DFT results

Crystal & Space group & Case & Method & Remark & Result \\
\hline
Rh5NiIn6 & P2/m & - & DFT-r2SCAN & - & mean density of states in a window of roughly ±0.4 eV centred on EF 0.408 states/eV per atom \\
Ca3Pt2Ga9 & C2/m & neutral Ga vacancy (5-fold site), 28-atom cell & r²SCAN+SOC & - & mean density of states in a window of roughly ±0.4 eV centred on EF 0.323 states/eV per atom \\
Ag12Ga3Sn & P4/mmm & - & HSE12s & doubtful: the k-mesh, or the interpolation on it, may be too coarse & mean density of states in a window of roughly ±0.4 eV centred on EF 0.305 states/eV per atom \\
triclinic Y3CuAl3 intermetallic & P-1 & - & DFT-HSE06 & - & mean density of states in a window of roughly ±0.4 eV centred on EF 0.569 states/eV per atom \\
Sc8InS4 & I4/m & - & DFT-HSE06 & - & mean density of states in a window of roughly ±0.4 eV centred on EF 0.433 states/eV per atom \\
trigonal hafnium rhodium phosphide HfRhP & P31m & neutral vacant phosphorus site (VP) (next to 3 Hf and 6 Rh), periodic cell with 27 atoms & DFT-HSE06 & - & mean density of states in a window of roughly ±0.4 eV centred on EF 0.300 states/eV per atom \\
rhombohedral calcium iron bismuth oxide CaFe2BiO6 & R3 & - & DFT-PBEsol & - & mean density of states in a window of roughly ±0.4 eV centred on EF 0.475 states/eV per atom; spin polarization ratio near the Fermi energy -55.24 %; largest single-site spin moment (m_max) 2.687 μB \\
orthorhombic zirconium titanium carbide Zr2Ti3C5 & Immm & - & DFT-HSE06 & - & mean density of states in a window of roughly ±0.4 eV centred on EF 0.107 states/eV per atom \\
monoclinic Y4P4Te3Se & Cm & - & MGGAC & - & mean density of states in a window of roughly ±0.4 eV centred on EF 0.220 states/eV per atom \\
Ag3Zn4Al2 & C2/m & - & DFT-HSE06 & - & mean density of states in a window of roughly ±0.4 eV centred on EF 0.238 states/eV per atom \\
tetragonal Mg2LaZn4 intermetallic & I4/mmm & neutral native lanthanum interstitial (La_i), periodic cell with 28 atoms & HISS & - & mean density of states in a window of roughly ±0.4 eV centred on EF 0.366 states/eV per atom \\
tetragonal barium gold gallium silicide BaAu2GaSi & P4/nmm & - & DFT-r2SCAN & - & mean density of states in a window of roughly ±0.4 eV centred on EF 0.471 states/eV per atom \\
Nb3Au & Pm-3n & Mn substituting for Nb, 1 in 24 & DFT-PBEsol & - & mean density of states in a window of roughly ±0.4 eV centred on EF 1.125 states/eV per atom; spin polarization ratio near the Fermi energy -2.62 %; M_tot per cell 3.196 μB; largest single-site spin moment (m_max) 2.773 μB \\
tetragonal Pd2AgSn intermetallic & P4/mmm & neutral palladium-on-tin antisite defect (PdSn), periodic cell with 32 atoms & DFT-r2SCAN & doubtful: it relaxed to a cell whose proportions differ from the given one's by over 8% & mean density of states in a window of roughly ±0.4 eV centred on EF 0.389 states/eV per atom \\
cubic Cu2In intermetallic & Fd-3m & - & DFT-r2SCAN & doubtful & mean density of states in a window of roughly ±0.4 eV centred on EF 0.267 states/eV per atom \\
La2CoPdC & P4/mmm & neutral La vacancy, 30-atom cell & DFT-HSE06 & - & mean density of states in a window of roughly ±0.4 eV centred on EF 0.416 states/eV per atom \\
orthorhombic Ti3Pt2Zn intermetallic & Pmma & magnesium on the titanium site (MgTi) (next to 6 Pt, 4 Ti and 2 Zn), 1 of 12 replaced & DFT-r2SCAN & - & mean density of states in a window of roughly ±0.4 eV centred on EF 0.651 states/eV per atom; spin polarization ratio near the Fermi energy 11.70 %; M_tot per cell 6.923 μB; largest single-site spin moment (m_max) 0.689 μB \\
monoclinic Ru4Ir3RhCo6 intermetallic & Pm & - & DFT-r2SCAN & - & mean density of states in a window of roughly ±0.4 eV centred on EF 1.006 states/eV per atom; spin polarization ratio near the Fermi energy -31.76 %; largest single-site spin moment (m_max) 2.025 μB \\
orthorhombic tantalum silicide Ta5Si3 & Fmmm & manganese on the silicon site (MnSi) (10-fold site), 1 of 12 replaced & DFT-PBEsol & - & mean density of states in a window of roughly ±0.4 eV centred on EF 0.410 states/eV per atom; spin polarization ratio near the Fermi energy -4.42 %; M_tot per cell 2.889 μB; largest single-site spin moment (m_max) 2.316 μB \\
orthorhombic CrCo intermetallic & Pmma & - & rev-vdW-DF2 & - & mean density of states in a window of roughly ±0.4 eV centred on EF 1.161 states/eV per atom \\
orthorhombic RuAl6 intermetallic & Cmcm & indium on the aluminum site (InAl) (site 3 of 3), 1 of 24 replaced & DFT-HSE06 & - & mean density of states in a window of roughly ±0.4 eV centred on EF 0.224 states/eV per atom \\
trigonal Nb3WCr8 intermetallic & P3m1 & vanadium on the niobium site (next to 12 Cr, 3 Nb and 1 W), 1 of 9 replaced & DFT-r2SCAN & - & mean density of states in a window of roughly ±0.4 eV centred on EF 1.105 states/eV per atom \\
hexagonal titanium chromium phosphide TiCr6P4 & P-6m2 & - & MS0 & - & mean density of states in a window of roughly ±0.4 eV centred on EF 0.849 states/eV per atom \\
tetragonal Nb8Pd intermetallic & I4/mmm & - & N12 & - & mean density of states in a window of roughly ±0.4 eV centred on EF 0.973 states/eV per atom \\